hexagonal MgTi4InN2 (space group P-6m2), point defect P_N, 1 in every 8 substituted / AM05 / mean density of states in a window of roughly ±0.4 eV centred on E_F 0.587 states/eV per atom
(0001) hexagonal CrIr3 surface (space group P63/mmc), 8.5 Å thick layer / LDA / magnetic moment 0.11 μB/atom